Calculated properties

* cubic LuNaCs2H6 (Fm-3m): DFT (r2SCAN) density 4.09 g/cm³, cohesive energy 2.47 eV/atom
* orthorhombic NiSeS (Imma), (110) surface, spin polarisation off: DFT (r2SCAN) work function 5.00 eV
* hexagonal Ru2Y (P6_3/mmc), (21-30) surface: DFT (r2SCAN) surface energy 2.02 J/m²
* Ba2ZnAuScO3 (P4/nmm): DFT (r2SCAN) shear modulus 33 GPa, Young's modulus 87 GPa